Simulation summary

Mo₂S₂SeTe (space group P3m1), neutral sulfur vacancy (V_S) (site 1 of 2), 24-atom host supercell; hybrid DFT (HSE06) (remark: doubtful: the step to a band edge, which was taken from another method's bands, may not hold here); theoretical highest occupied to lowest unoccupied eigenvalue gap 0.000 eV
Hf₄TaS₆Te₄ (space group P3̄m1), chlorine-for-tellurium substitution (Cl_Te) (site 2 of 2), 1-in-16 replacement; r2SCAN+D3(BJ); lattice parameter a 3.689 Å; length of lattice vector c 31.44 Å; mean distance between the dopant and its 3 nearest neighbours 2.638 Å; change in average atomic volume -0.685 %
NaNCO (space group R3m), (11-20) surface, 6.9 Å film; DFT (PBEsol) (remark: doubtful: it includes the strain energy of another functional's geometry); surface formation energy 0.21 J/m^2
TiGeSi (space group P2), Sc substituting for Ti (next to 5 Ge, 5 Si and 4 Ti), 25% Sc; revPBE; DOS within ~0.4 eV of E_F 0.453 states/eV per atom
MgY₂C₂ (magnesium yttrium carbide) (space group P6̄m2), (112̄0) slab, d_slab = 5.6 Å; DFT (r2SCAN) (remark: doubtful: it includes the strain energy of another functional's geometry); surface formation energy 1.37 J/m^2
L11 NiCu (space group R-3m), (10-10) surface, 5.7 Å film; DFT (PBEsol); DOS within ~0.2 eV of E_F 1.093 states/eV per atom; maximum atom-resolved spin moment 0.593 Bohr magnetons
WMoTe₄ (tungsten molybdenum telluride) (space group Pmn2₁), free-standing 2D crystal, 1 monolayer; r2SCAN+D3(BJ); DOS within ~0.2 eV of E_F 0.133 states/eV per atom
SnPtS₂Se₂ (space group Pm), free-standing 2D crystal, 1 monolayer; DFT-LDA (remark: doubtful); conduction band minimum below the vacuum level 5.27 eV
Ti₄NbAl₂C₃ (titanium niobium aluminum carbide) (space group R3m); DFT (PBE) (remark: doubtful: it includes the strain energy of another functional's geometry); ΔH_f -0.78 eV per atom
WMo₂Si₆ (tungsten molybdenum silicide) (space group C222), gallium-for-silicon substitution (Ga_Si) (next to 4 Mo, 5 Si and 1 W), 1-in-24 replacement; DFT (r2SCAN); energy of substitution 0.10 eV
MgZn5Se3Te3 (space group P3m1), neutral Mg-on-Te antisite (next to 3 Mg and 1 Zn), 36-atom cell, from the pure elements; DFT (PBEsol); formation enthalpy 3.63 eV
MnP-type platinum monosilicide, (1 0 0) slab, d_slab = 8.5 Å; DFT (PBE); average nearest-neighbor distance 2.407 Å; extent of the slab's atomic coordinates along the surface normal 7.454 Å; shortest interatomic distance 2.370 Å
Pt-Cu-Al compound Pt₂CuAl (space group P4/mmm); DFT (PBEsol); DOS within ~0.4 eV of E_F 0.222 states/eV per atom
LiPd2AsO4 (space group P4/nmm); DFT (PBE); cell volume per atom 13.0 Å3/atom
Li₂TaNbO₆ (lithium tantalum niobium oxide) (space group R3); DFT (PBE); G_Hill 67.52 GPa; Hill Young's modulus E_H 168.5 GPa; formation energy referenced to the R3c phases of LiNbO₃ and LiTaO₃ 2.111 meV per atom; Hill-averaged Poisson ratio 0.248; longitudinal sound velocity v_l (polycrystalline) 5.857 km/s; speed of sound (shear waves, polycrystal) 3.392 km/s
CsCu₂I₃ (cesium copper iodide) (space group Cmcm), tellurium-for-iodine substitution (Te_I) (5-fold site), 1-in-12 replacement; DFT (PBE); lattice parameter a 11.26 Å; cell parameter along the b axis 14.33 Å; length of lattice vector c 5.762 Å; mean distance between the dopant and its 2 nearest neighbours 2.465 Å; change in average atomic volume -0.083 %